Calculated properties

monoclinic AuAsTe(100) surface (space group C2/m), slab thickness = 11.8 Å by LDA (remark: doubtful: it includes the strain energy of another functional's geometry) => surface energy per unit area 0.52 J m⁻²